Computed values

Sn$_2$KI$_5$ (I4/mcm) by r2SCAN+rVV10 -> minimum Sn–I interatomic distance 2.99 Å, minimum K–I interatomic distance 3.74 Å
ordered Mg$_{0.5}$Zn$_{0.5}$Pt$_3$ (P4/mmm) by DFT (r2SCAN) -> Pt–Pt nearest-neighbor distance 2.75 Å, minimum Pt–Zn interatomic distance 2.75 Å, minimum Mg–Pt interatomic distance 2.76 Å
AuPd$_3$Sr$_6$ (P2$_1$/m) by DFT (r2SCAN) -> Pd–Pd nearest-neighbor distance 2.83 Å, minimum Pd–Au interatomic distance 2.91 Å, minimum Sr–Pd interatomic distance 3.00 Å
Co$_3$NbTi$_4$ (Pmmm) by DFT (r2SCAN) -> minimum Ti–Co interatomic distance 2.56 Å, minimum Ti–Nb interatomic distance 2.63 Å